Computed values

compound, space group, theory, result
Al12BaCsLaLi4N16Sr, "I-4, #82", r²SCAN, density 4.11 g/cm³; energy above competing phases 55 meV/atom; cohesive energy 5.04 eV/atom
C2Sn2TaTi2, "R-3m, #166", r²SCAN, density 8.47 g/cm³; cohesive energy 6.21 eV/atom; states at Fermi level 0.325 per eV per atom